r²SCAN gives rhombohedral KNbO$_{3}$ (No. 160) a calculated least direct gap of 3.64 eV.
HSE gives Ag$_{2}$MgGeTe$_{4}$ (No. 121) a calculated least direct gap of 0.82 eV, a density of 5.32 g/cm³ and an energy above competing phases of 8 meV/atom.
r²SCAN predicts that Li2CaH4 (Pnma) has a calculated least direct gap of 3.60 eV.
HSE predicts that Cs6Ta5ReOCl4F30 (P1) has a calculated least direct gap of 2.92 eV and a calculated band gap with spin-orbit coupling of 2.85 eV.
HSE gives TlTa$_{3}$O$_{8}$F$_{2}$ (No. 65) a calculated least direct gap of 1.96 eV, a density of 7.83 g/cm³ and an energy above competing phases of 155 meV/atom.
r²SCAN gives KHf$_{4}$(CN$_{2}$)$_{2}$F$_{13}$ (No. 113) a calculated least direct gap of 3.76 eV and a calculated band gap with spin-orbit coupling of 3.72 eV.
r²SCAN gives LiSr$_{4}$CeCd$_{4}$As$_{7}$ (No. 160) (spin-restricted) a calculated least direct gap of 0.27 eV.
HSE predicts that K$_{4}$Ga$_{4}$Ge$_{12}$Si$_{7}$ (No. 218) has a calculated least direct gap of 1.35 eV.
HSE predicts that PoO$_{2}$ (No. 225) (spin-restricted) has a calculated least direct gap of 4.31 eV and a density of 10.03 g/cm³. In the lab, PoO2 (Fm-3m) shows a density of 8.9 g/cm³.
HSE gives DyTaON2 (Pna21) (remark: 4f levels left out) a calculated least direct gap of 2.55 eV.
HSE gives HfB$_{2}$O$_{5}$ (No. 31) a calculated least direct gap of 6.06 eV and a calculated band gap with spin-orbit coupling of 5.91 eV.
HSE gives Rb$_{2}$CdGe (No. 63) a calculated least direct gap of 0.66 eV and a calculated band gap with spin-orbit coupling of 0.53 eV.